1. intergranular diffusion of Ga along the Σ5 (310)[001] symmetrical tilt boundary in fcc Rh: DFT (r2SCAN) (remark: this method missed its lab check) segregation energy from its most stable site in bulk Rh (negative if bound) -0.30 eV